Calculated properties

compound  symmetry  theory  remark  energy of mixing from Au and Pd in the Im-3m structure [meV/atom]
AuPd3  Fm-3m  MS2  doubtful: it includes the strain energy of another functional's geometry  -35.21
PdAu  Pm-3m  PW91  -  -92.70